Compound  Case  Method  Remark  Free surface segregation energy E<sub>seg</sub> (bulk Mo substitutional reference, most stable site on either fracture surface, exothermic negative) [eV]
Ar at the Σ3 (112)[1-10] symmetric tilt grain boundary of bcc Mo  one segregated atom for every 0.73 nm² of boundary  DFT-r2SCAN  not checked against measurements  -8.57